First-principles data

We ran RPBE//r2SCAN+rVV10 on the etch step (*NH)3SiF + H2O(g) → (*NH)2SiF(OH) + *NH2 (H2O breaking the Si-N back bond; NH in place of three of the site's O neighbours) on α-cristobalite SiO₂(101) with 4.9 Q3 silanols per nm² (periodic surface cell, 1.63 nm² in area) (remark: r2SCAN+rVV10 missed its lab check on barriers) and found that its intrinsic activation energy (relative to the adsorbed reactant) is 1.54 eV, its ETS − E_separated reactants is 1.17 eV and its backward reaction barrier is 0.55 eV.
We ran r2SCAN on an O atom (bonded to 2 Ga and 1 Zn; 2.74 Å from the defect) at an O vacancy holding two H (charge 0; as two H on metals; the missing O was bonded to 1 In, 1 Ga and 1 Zn; nearest metals Ga at 1.8 Å, Zn at 2.2 Å, In at 2.3 Å, Zn at 2.8 Å and Ga at 3.6 Å) in amorphous InGaZnO4 (remark: such values missed their lab check; a learned potential made the glass; includes a lasting rearrangement of the glass) and found that its ¹⁷O quadrupolar coupling constant C_Q is 4.75 MHz and its electric-field-gradient (EFG) asymmetry η is 0.40.